Calculated properties

LuZrTi₄Co₆ intermetallic (I4/mmm); PET-OMat-S (machine-learned potential) (remark: without LO-TO splitting); highest Γ-point phonon frequency 289 cm-1
Ta₂Li intermetallic (P2₁/m); CHGNet 0.3.0 (machine-learned potential) (remark: doubtful: it relaxed to a cell whose proportions differ from the given one's by over 8%; without LO-TO splitting); highest Γ-point phonon frequency 364 cm-1
Pt₈Pd₂ZnHg intermetallic (I4/mmm), using the Pt₈Ni₂ZnHg cell parameters; MACE-MPA-0 (machine-learned potential) (remark: without LO-TO splitting); highest Γ-point phonon frequency 213 cm-1
CdZnGe₂Bi₄ (I-4); DFT-LDA (remark: without LO-TO splitting); highest Γ-point phonon frequency 191 cm-1